Computed values

DFT (PBE) gives VPBr (P-6m2, hexagonal) (with the lattice vectors of TaPBr) a density of states within about 0.2 eV of the Fermi level of 0.940 states/eV per atom.
DFT (PBEsol) predicts that CuAl2-type Ta2Ni (I4/mcm) has a density of states within about 0.2 eV of the Fermi level of 0.973 states/eV per atom.
LDA (VWN) gives Cu2AuAg (Pmm2) (+1% biaxial strain in the (001) plane, other dimensions held) (remark: doubtful) a density of states within about 0.2 eV of the Fermi level of 0.291 states/eV per atom.
DFT-LDA predicts that a sheet of VO2 has a density of states within about 0.2 eV of the Fermi level of 0.932 states/eV per atom, a largest spin moment on one atom of 0.001 μB and a spin polarisation near the Fermi level of -38.65 %.
optB88-vdW gives RhIrNiAl (R3m, rhombohedral) a density of states within about 0.2 eV of the Fermi level of 1.337 states/eV per atom.
DFT (PBEsol) predicts that TiCrN (P3m1, trigonal) (remark: doubtful: the average over energy may be far from the value at the Fermi level itself, and can even change the other way) has a density of states within about 0.2 eV of the Fermi level of 0.455 states/eV per atom.
PBE+D3(BJ) predicts that AlBNP (Pmm2, orthorhombic) has a density of states within about 0.2 eV of the Fermi level of 0.145 states/eV per atom.
revTPSS gives hexagonal FeSe (P63/mmc) a density of states within about 0.2 eV of the Fermi level of 0.989 states/eV per atom, a mean Fermi velocity of 3.229 10⁵ m/s, a spin polarisation near the Fermi level of -42.18 % and a largest spin moment on one atom of 2.426 μB.
PBE+D3(BJ) gives ZrSeTe (P-6m2, hexagonal) a density of states within about 0.2 eV of the Fermi level of 0.426 states/eV per atom.
r2SCAN meta-GGA gives LaSi2 (lanthanum disilicide) (I4/mmm, tetragonal) a density of states within about 0.2 eV of the Fermi level of 0.373 states/eV per atom and a mean Fermi velocity of 7.735 10⁵ m/s.
GFN1-xTB (tight binding) predicts that a 2D form of NbSSe (in-plane strain: +1.5%, biaxial) has a density of states within about 0.2 eV of the Fermi level of 1.562 states/eV per atom, an energy relative to the unstrained cell of 3.267 meV/atom and a mean in-plane stress, positive in tension of 1.025 N/m.
WC gives TiWN2 (P4/mmm, tetragonal) a density of states within about 0.2 eV of the Fermi level of 0.503 states/eV per atom.